DFT results

At the rev-vdW-DF2 level, atomic F adsorbed on Al-terminated RuAl(100) precovered with 9.3 Al per nm² (surface cell area 1.07 nm²) shows a closest F(ads)–Al(surf) contact of 1.69 Å.